DFT results

[DFT (PBEsol)] Co4Si (I4/m): density = 8.544 g/cm³, mean distance to the nearest neighbour = 2.406 Å, lattice constant a = 5.429 Å, lattice constant c = 3.479 Å, mean distance from Co to its 12 nearest neighbours = 2.438 Å